DFT results

Crystal  System  Theory  Remark  Static permittivity perpendicular to c (at fixed strain)  Static permittivity along c (at fixed strain)
wurtzite ZnO in which Li replaces 4.17% of the cations and 2.08% of the O sites are left vacant for charge compensation  cell and ions relaxed to zero stress, single Zn46Li2O47 SQS cell  GGA-PBEsol  not checked against measurements  9.71  10.61